First-principles data

1. Ba2BiO4 (I4/mmm), (110) slab: r²SCAN ionization potential 4.78 eV
2. SrLaMgSbO6 (Pc), (010) slab: r²SCAN ionization potential 6.10 eV
3. Mg2TiO4 (C2/m), (11-1) slab: r²SCAN ionization potential 5.93 eV
4. NaHgF3 (R3c), (11-20) slab: r2SCAN+rVV10 ionization potential 7.57 eV
5. ZnAl2GeN4 (Pmn21), (010) surface: r²SCAN ionization potential 5.47 eV
6. InGeSe (R-3m), (0001) slab: r2SCAN+rVV10 ionization potential 5.73 eV
7. schafarzikite-type MgSb2O4, (110) slab: r²SCAN ionization potential 6.26 eV
8. ScIn3S6 (I4_1/amd), (001) slab: r2SCAN+rVV10 ionization potential 6.20 eV
9. CdAlSbTe (R3m), (11-20) slab: r²SCAN ionization potential 5.29 eV
10. CuAlTeS (Cc), (010) slab: r2SCAN+rVV10 ionization potential 5.40 eV
11. ErInO3 (P6_3cm), (11-20) slab: r²SCAN (remark: 4f levels left out) ionization potential 6.01 eV
12. BeGeN2 (I-42d), (110) surface: r2SCAN+U ionization potential 6.19 eV
13. BaAu2GeS4 (I222), (010) slab: r2SCAN+rVV10 ionization potential 5.88 eV
14. NdAg3Te3 (R-3), (11-23) surface: r²SCAN (remark: 4f levels left out) ionization potential 5.03 eV
15. Cr2Ta2O11 (R-3m), (0001) surface, no spin: r²SCAN ionization potential 8.72 eV
16. GeSbTe3 (R-3), (0001) slab: r2SCAN+rVV10 ionization potential 4.93 eV
17. BaTi2O5 (Pnma), (100) slab: r²SCAN ionization potential 4.94 eV
18. tetragonal CaWO4, (001) slab: r2SCAN+rVV10 ionization potential 7.85 eV
19. Al2Ge2O7 (C2/c), (11-1) slab: r²SCAN ionization potential 8.10 eV
20. Al2Mo3O12 (Pbcn), (100) surface: r²SCAN ionization potential 8.49 eV
21. AlN (Fm-3m), (100) slab: r²SCAN ionization potential 4.86 eV [measured: AlN (P63mc): ionisation energy 9.5 eV (air-exposed epitaxial film, unchanged after sputter and anneal, synchrotron ARUPS)]
22. KHg(OCN)3 (Pnma), (210) surface: r²SCAN ionization potential 6.25 eV
23. Ca2HoTaO6 (P2_1/c), (10-1) slab: r²SCAN (remark: 4f levels left out) ionization potential 5.80 eV
24. RbNbO(P2O7) (P2_1/c), (001) slab: r²SCAN ionization potential 7.24 eV